Computed values

PET-OMat-S (machine-learned potential) predicts that Hf7V in P-6m2 has a bulk modulus of 106 GPa.

PET-OMAD-S+D3(BJ) (machine-learned potential) predicts that Al$_{5}$P$_{2}$As$_{2}$Sb in I-4m2, tetragonal has a bulk modulus of 74 GPa.

PET-OMat-S (machine-learned potential) gives chromium molybdenum boride (CrMoB$_{4}$) in P-6m2, hexagonal a bulk modulus of 295 GPa.

PET-OMat-S (machine-learned potential) gives Pt$_{3}$NiGe$_{2}$Si$_{2}$ in Pm, monoclinic a bulk modulus of 154 GPa.

PBE predicts that indium gallium aluminum antimonide (In$_{2}$GaAlSb$_{4}$) in R3m, rhombohedral has a bulk modulus of 41 GPa.

GFN1-xTB (tight binding) gives Mo$_{6}$SbSe$_{8}$ in R-3, rhombohedral a bulk modulus of 59 GPa.

When unstrained SnO2 (cassiterite, P42/mnm) is measured, the bulk modulus is 218 GPa (isothermal). PBE gives stannic oxide (SnO$_{2}$) in P4$_{2}$/mnm, tetragonal (on the lattice of PbO2) a bulk modulus of 59 GPa.

PBEsol predicts that Al$_{2}$NP in P3m1, trigonal has a bulk modulus of 112 GPa.

PBE gives In$_{2}$GaPAs$_{2}$ in P3m1, trigonal a bulk modulus of 55 GPa.

SevenNet-0 (machine-learned potential) predicts that RuCuAl$_{2}$ intermetallic in P4/mmm, tetragonal has a bulk modulus of 170 GPa.

SevenNet-0+D3(BJ) (machine-learned potential) gives scandium lead tantalum oxide (ScPb$_{2}$TaO$_{6}$) in Amm2, orthorhombic a bulk modulus of 112 GPa.

PBE gives yttrium indium gallium oxide (YIn$_{2}$GaO$_{6}$) in R3, rhombohedral a bulk modulus of 147 GPa.

PET-OMat-S (machine-learned potential) gives vanadium hafnium tantalum carbide (VHfTaC$_{3}$) in P-3m1, trigonal a bulk modulus of 269 GPa.

In the lab, Cd (P63/mmc) shows a bulk modulus of 49 GPa (hcp). PET-OMat-S (machine-learned potential) predicts that hcp Cd in P63/mmc has a bulk modulus of 41 GPa.

PET-MAD-S 1.6 (machine-learned potential) predicts that ordered Mg$_{0.5}$Zn$_{0.5}$Se in P3m1, trigonal has a bulk modulus of 53 GPa.

PET-OMat-S (machine-learned potential) predicts that ordered In$_{0.5}$Al$_{0.5}$Sb in P3m1, trigonal has a bulk modulus of 42 GPa.